Simulation summary

the gas-phase insertion MoCl5 + SiF2 → Mo(SiClF2)Cl4; ωB97X-D3(BJ); Hirshfeld charge of the molybdenum atom in the product 0.52 e; Hirshfeld charge of the silicon atom in the product 0.37 e
bare W(110) slab, reaction [C4H11O3P]* + Mo(CO)6 → [C4H11O3P]Mo(CO)5* + CO at a full inhibitor layer of butylphosphonic acid (bound by BuPO3H2 → PC4H10O3* + ½ H2; 5.4 per nm²), 1.48 nm² of surface per supercell; optB88-vdW//r2SCAN+rVV10 (remark: not checked against measurements; from a constrained structure, not a true saddle); transition-state energy relative to the separated reactants 4.87 eV; activation energy Ea referenced to the adsorbed state 5.55 eV
amorphous SiO2 with 4.1 OH per nm², MoCl5 adsorbed on a full inhibitor layer of benzotriazole (bound by benzotriazole + OH* → C6H4N3* + H2O; 2.1 per nm²), 1.45 nm² cell; rev-vdW-DF2//r2SCAN+rVV10 (remark: not checked against measurements; one patch of a glass that a learned potential made; the slab has a lower form); adsorption energy for molecular (undissociated) adsorption, negative if favourable -0.78 eV
gas-phase reaction GaCl2Br → GaClBr + Cl; a collision-limit estimate on PBE0-D3(BJ) (remark: not checked against measurements); upper bound on log10(k∞/s⁻¹) at 200 °C -26.0; upper bound on log10(k∞/s⁻¹) at 300 °C -18.5; upper bound on log10(k∞/s⁻¹) at 400 °C -13.2
Pd2Si (palladium silicide) in P-62m, crystal structure from r2SCAN; LAK; Fermi velocity averaged over the Fermi surface 7.88 ×10⁵ m/s
the reactant complex of the gas-phase oxidative addition Rh(acac)(cod) + HCl → RhH(acac)(cod)Cl, singlet; acac: acetylacetonate, cod: 1,5-cyclooctadiene; PBE0-D3(BJ)//ωB97X-D3(BJ) (remark: not checked against measurements); relative enthalpy ΔH at 298 K (isolated reactants taken as zero) -33.5 kJ/mol
the reaction SiHBr3* → SiHBr2* + Br* on Si-terminated TaSi2(10-12); harmonic transition-state theory on RPBE//rev-vdW-DF2 (remark: a lower path, on which other bonds change too, may exist); log10 of the reverse rate coefficient in s⁻¹ per surface site at 300 °C, for unit coverages of the reacting species 2.3; log₁₀ of the surface reaction probability per collision from the gas phase at 300 °C -10.7
In-Ga-Zn oxide (amorphous, 1:3:6 metal atomic ratio), Zn atom (bonded to 4 O; 2.40 Å from the defect) at interstitial H (charge -1; as a hydroxyl; nearest metals Zn at 2.4 Å, Zn at 2.4 Å, In at 2.6 Å, Zn at 2.7 Å and Zn at 2.7 Å); LAK on r2SCAN geometries (remark: such values missed their lab check; a learned potential made the glass; metals trap two of the electrons, and in HSE06 such forms are almost never as stable as charge +1); C_Q (e²qQ/h) of ⁶⁷Zn 25.5 MHz
isolated slab with 6 metal-atom layers built from bulk antipolar Pbca Hf0.5Zr0.5O2 in the (100) orientation, indices based on a 10.0 × 5.2 × 5.1 Å unit cell, layered Hf/Zr ordering, bare surfaces; one-shot HSE06 on r2SCAN+rVV10 orbitals and geometries (remark: not checked against measurements); surface formation energy (mean of both faces) 1.8 J/m2; ΔE vs. bulk monoclinic (P21/c) 564.7 meV per cation; bulk energy of the parent phase with respect to monoclinic P21/c bulk 54.8 meV per cation
aqueous equilibrium [Zn(C4H5O6)(H2O)4]⁺ + H2O ⇌ [Zn(C4H4O6)(H2O)5] + H⁺, ligand, in any protonation state: L-tartrate; LC-ωPBE-D3(BJ)/SMD//B3LYP-D4 with no outer waters and a literature proton hydration energy (remark: the same calculation in ωB97M-V/SMD missed its lab check; the method's mean absolute error on like measurements is 4.1 log units); acid dissociation constant (pKa) at 25 °C 4.4
amorphous In-Ga oxide (In:Ga = 1:5), O atom (bonded to 2 In and 1 Ga at 1.88 to 2.20 Å), defect-free, quenched sample 2; r²SCAN (remark: such values missed their lab check; a learned potential made the glass); ¹⁷O QCC (C_Q) 5.46 MHz; EFG asymmetry parameter η 0.41
clean GaN(10-10) slab, surface N atom (bonded to 3 Ga, and to Hf of the adsorbate; 0.1 Å above the adsorbate-free surface's top heavy atom; one of 2 alike) beside the adsorbed product of the step HfCl4 → HfCl3* + Cl*, θ = 1.01 nm⁻²; PBEsol ΔSCF on r2SCAN+rVV10 geometries (remark: its lab check passed, but had no case like this; the product may have lower forms); N 1s binding energy (referenced to the vacuum level of the adsorbate-free surface, calibrated to one measured line) 402.03 eV; XPS chemical shift of N 1s from the substrate component -0.05 eV